With GGA-PBEsol, we obtain for the sodium silver indium sulfide NaAgIn2S4 [C2/m, #12] (under 2 GPa) a longest Na bond length in the first coordination shell of 2.811 angstrom and a relative change in volume ΔV/V0 of -2.982 %. With SCAN, we obtain for silver indium oxide [P4/mmm, #123] a DOS within ~0.2 eV of EF of 0.213 states/eV per atom and a Fermi velocity averaged over the Fermi surface of 8.555 10⁵ m/s. Calculations on the potassium cadmium phosphide KCd4P3 [R-3m, #166] (-3% biaxial strain parallel to (0001)) with HSEsol yield a calculated min. direct gap of 0.721 eV. Calculations on the tantalum vanadium nitride TaV6N7 [R-3, #148] with optB88-vdW yield a calculated bandgap of 0.00 eV. Calculations on intermetallic ScTaMn4 [P-6m2, #187] (+1.6% biaxial strain parallel to (0001)) with PET-OMat-S (machine-learned potential) yield a volume per atom of 13.6 A^3/atom. Calculations on the tungsten titanium vanadium oxide WTi2VO8 [C2/m, #12] (-0.5% biaxial strain parallel to (010)) with GGA-PBE yield a volume per atom of 10.8 A^3/atom. Experimentally, HfSiO4 (amorphous) has a static permittivity of 11. Calculations on hafnium silicate [Cmmm, #65] with GGA-PBEsol yield a static relative permittivity of 21.8. With PBE0@PBE, we obtain for ordered Sn0.25Ge0.5Si0.25O2 [C2/m, #12] (-1.5% biaxial strain parallel to (001)) a calculated bandgap of 5.16 eV. With SevenNet-l3i5 (machine-learned potential), we obtain for the tantalum chromium oxide Ta3CrO8 [Immm, #71] an incompressibility of 181 GPa. With SevenNet-0 (machine-learned potential), we obtain for the sodium titanium oxide NaTiO2 [R3m, #160] a heat of formation of -2.46 eV/atom. With GGA-PBEsol, we obtain for the strontium hafnium tin oxide Sr2HfSnO6 [P4/mmm, #123] a crystallographic density Dx of 6.950 g/cm³, a mean nearest-neighbour distance of 2.202 angstrom, a lattice constant a of 4.090 angstrom, a cell parameter along the c axis of 8.121 angstrom and a ⟨dNN⟩ (Sn site, 4-fold coordination) of 2.034 angstrom. Calculations on ordered HgS0.75Te0.25 [P3m1, #156] with Stillinger-Weber (force field) (remark: without LO-TO splitting) yield a highest optical phonon frequency at Γ of 341 cm^-1.